[r²SCAN+rVV10] 1L-NbOI2 (NbOI2-type), biaxial strain: -2%, starting geometry for relaxation: polar (remark: this method missed its lab check; it has no polar well): polar displacement of the metals along the metal-oxygen chain axis = 0.000 Å